SrZn4O5 (No. 12) / rigid-ion Morse (force field) / arithmetic mean of the Voigt and Reuss shear moduli 66.66 GPa / polycrystalline Young's modulus (Hill) 165.8 GPa / maximum zone-centre vibrational frequency of the computational cell 722.4 cm-1 / Poisson's ratio (Hill) 0.243 / longitudinal sound velocity v_l (polycrystalline) 5.513 km/s / polycrystalline transverse sound velocity 3.212 km/s
Ag2TlAlS4 (I-4) / MACE-MPA-0+D3(BJ) (machine-learned potential) / arithmetic mean of the Voigt and Reuss shear moduli 12.23 GPa / polycrystalline Young's modulus (Hill) 34.24 GPa / C11 67.80 GPa / C12 55.61 GPa / C13 53.04 GPa / C33 60.11 GPa
Co2ZnAl3 (P4/mmm) / SevenNet-0 (machine-learned potential) (remark: doubtful: it relaxed to a cell whose proportions differ from the given one's by over 8%) / arithmetic mean of the Voigt and Reuss shear moduli 33.02 GPa / polycrystalline Young's modulus (Hill) 91.12 GPa / C11 218.0 GPa / C12 128.6 GPa / C13 101.7 GPa / C33 120.9 GPa
Mg4Zn4SeTe7 (Pmm2) / hybrid DFT (HSE06) / arithmetic mean of the Voigt and Reuss shear moduli 18.01 GPa / polycrystalline Young's modulus (Hill) 47.41 GPa / formation energy referenced to the Pmm2 phases of Mg8SeTe7 and Zn8SeTe7 14.70 meV atom⁻¹ / Poisson's ratio (Hill) 0.316 / longitudinal sound velocity v_l (polycrystalline) 3.844 km/s / polycrystalline transverse sound velocity 1.994 km/s
La4PtAu3Ge8 (No. 8) / PET-MAD-S 1.6 (machine-learned potential) / arithmetic mean of the Voigt and Reuss shear moduli 24.93 GPa / polycrystalline Young's modulus (Hill) 67.67 GPa / maximum zone-centre vibrational frequency of the computational cell 213.1 cm-1 / formation energy referenced to the Cmcm phases of LaPtGe2 and LaAuGe2 2.849 meV atom⁻¹ / Poisson's ratio (Hill) 0.357 / longitudinal sound velocity v_l (polycrystalline) 3.512 km/s
Ni2SnO4 (No. 227) / rigid-ion Morse (force field) / arithmetic mean of the Voigt and Reuss shear moduli 50.85 GPa / polycrystalline Young's modulus (Hill) 138.1 GPa / C11 185.5 GPa / C12 150.0 GPa / C44 99.37 GPa / maximum zone-centre vibrational frequency of the computational cell 845.0 cm-1
Hf8Mo3WPb4 (No. 139) / PET-OMat-S (machine-learned potential) (remark: doubtful: it relaxed to a cell whose proportions differ from the given one's by over 8%) / arithmetic mean of the Voigt and Reuss shear moduli 37.06 GPa / polycrystalline Young's modulus (Hill) 98.53 GPa / maximum zone-centre vibrational frequency of the computational cell 196.9 cm-1 / formation energy referenced to the P4/mmm phases of Hf2MoPb and Hf2WPb 0.942 meV atom⁻¹ / Poisson's ratio (Hill) 0.329 / longitudinal sound velocity v_l (polycrystalline) 3.290 km/s
Sr2NH (P-3m1) / hybrid DFT (HSE06) / arithmetic mean of the Voigt and Reuss shear moduli 23.02 GPa / polycrystalline Young's modulus (Hill) 57.98 GPa / C11 100.3 GPa / C12 35.97 GPa / C13 2.23 GPa / C33 86.86 GPa